First-principles data

orthorhombic V₅Sn (Cmmm)
functional: PBEsol
ΔH_f: -0.05 eV/atom